[TM] tetragonal KMnTe2 (I-4m2, tetragonal), (100)-oriented surface, 6.4 Å film (remark: doubtful): WF = 3.82 eV
[r2SCAN+SOC] TaAu5 (P4/mmm), (110) surface, 6.2 Å film: WF = 4.80 eV
[hybrid DFT (HSE06)] tetragonal RuIr2Co (P4/mmm, tetragonal), (110)-oriented surface, 3.8 Å film (remark: doubtful): WF = 5.04 eV
[DFT (r2SCAN)] orthorhombic HfPdSi2 (Pmc2_1, orthorhombic), (010)-oriented surface, 13.9 Å film: WF = 3.42 eV
[GAM] WRh8 (I4/mmm), (110) surface, 11.4 Å film: WF = 4.63 eV
[r2SCAN+SOC] cubic MgRhCuSn (F-43m, cubic), (110)-oriented surface, 11.1 Å film: WF = 4.22 eV
[DFT (LDA)] tetragonal YIrSi3 (I4mm, tetragonal), (100)-oriented surface, 6.2 Å film: WF = 4.44 eV
[hybrid DFT (HSE06)] tetragonal TiAu4 (I4/m, tetragonal), (101)-oriented surface, 6.7 Å film: WF = 4.94 eV
[DFT-PBEsol] hexagonal LuAuIn (P-62m, hexagonal), (10-10)-oriented surface, 20.0 Å film: WF = 3.86 eV
[hybrid DFT (HSE06)] tetragonal SrIrBN (P4/nmm, tetragonal), (100)-oriented surface, 13.1 Å film: WF = 3.61 eV
[MS1] VNi3 (Pmmn), (100) surface, 8.1 Å film: WF = 4.94 eV
[vdW-DF-cx] monoclinic Nb2W2Mo3 (C2/m, monoclinic), (100)-oriented surface, 5.0 Å film: WF = 3.72 eV
[DFT-PBEsol] HfAl, (110)-oriented slab, about 12 Å thick, with Ti for the outermost Hf: WF = 3.55 eV
[DFT-PBEsol] monoclinic TaV5C4 (C2/m, monoclinic), (100)-oriented surface, 18.4 Å film: WF = 4.44 eV
[DFT-PBEsol] tetragonal Ti2Co2Pd (P4/mbm, tetragonal), (101)-oriented surface, 9.3 Å film: WF = 3.96 eV
[r2SCAN+D3(BJ)+SOC] Ti3Bi (I4/mcm), (100) surface, 10.7 Å film: WF = 3.97 eV